DFT results

When the rubidium copper gold bromide RbCuAuBr6 (P1) is calculated with r2SCAN+rVV10 shifted to the HSE06 gap, the absorption coefficient at 589 nm from direct transitions is 3.3 per μm. We ran r2SCAN shifted to the HSE06 gap on the barium copper zinc fluoride Ba2Cu3ZnF14 (C2/c) and found that its absorption coefficient at 589 nm from direct transitions is 73 per μm. When C4N5S3 (P-1) is calculated with r2SCAN+rVV10 shifted to the HSE06 gap, the absorption coefficient at 589 nm from direct transitions is 28 per μm. When Y2SiCl2 (P-3m1) is calculated with r2SCAN+rVV10 shifted to the HSE06 gap, the absorption coefficient at 589 nm from direct transitions is 36 per μm. We ran r2SCAN+rVV10 shifted to the HSE06 gap on NaPaI4 (C2/m) and found that its absorption coefficient at 589 nm from direct transitions is 4.9 per μm. When the potassium phosphide K2P (R-3m) is calculated with r2SCAN+rVV10 shifted to the HSE06 gap, the absorption coefficient at 589 nm from direct transitions is 13 per μm. When the potassium copper germanide K3CuGe4 (Pmmn) is calculated with r2SCAN shifted to the HSE06 gap, the absorption coefficient at 589 nm from direct transitions is 18 per μm. We ran r2SCAN+rVV10 shifted to the HSE06 gap on SrBSe3 (P21/c) and found that its absorption coefficient at 589 nm from direct transitions is 4.6 per μm and its ideal solar cell efficiency η (thickness L = 0.5 μm, direct absorption) is 22.4 %. We ran r2SCAN+rVV10 shifted to the HSE06 gap on the silver copper bromide AgCuBr4 (C2/c) and found that its absorption coefficient at 589 nm from direct transitions is 26 per μm. When the strontium chromium nitride Sr6CrN5 (P63/mcm) is calculated with r2SCAN shifted to the HSE06 gap, the absorption coefficient at 589 nm from direct transitions is 5.9 per μm. We ran r2SCAN shifted to the HSE06 gap on Rb2Li2SrF7 (C2/m) and found that its absorption coefficient at 589 nm from direct transitions is 13 per μm. We ran r2SCAN+rVV10 shifted to the HSE06 gap on C26H12N4S2 (P-1) and found that its absorption coefficient at 589 nm from direct transitions is 42 per μm. We ran r2SCAN shifted to the HSE06 gap on LiGd2AsS2 (Immm) and found that its absorption coefficient at 589 nm from direct transitions is 7.7 per μm. When Pd2N2F3 (C2/m) is calculated with r2SCAN+rVV10 shifted to the HSE06 gap, the absorption coefficient at 589 nm from direct transitions is 24 per μm. When BaLaMnTe4 (P21/m) is calculated with r2SCAN+rVV10 shifted to the HSE06 gap, the absorption coefficient at 589 nm from direct transitions is 14 per μm. We ran r2SCAN shifted to the HSE06 gap with spin–orbit coupling on AgBiO(SeO4) (C2/c) and found that its absorption coefficient at 589 nm from direct transitions is 9.4 per μm.